Bi3InSn2Se8 in C2/m, N on Se's site, site 4i at 0.34 0 0.32, in the growth that favours it most / r2SCAN+rVV10 with HSE06 band edges / formation energy for E_F in the middle of the band gap: 2.57 eV
BaMg2Ti2O7 in Imm2, (100) surface, ending in BaMg2Ti2O7 over BaMg2Ti2O7 / DFT (r2SCAN) / surface energy σ: 0.9 J m-2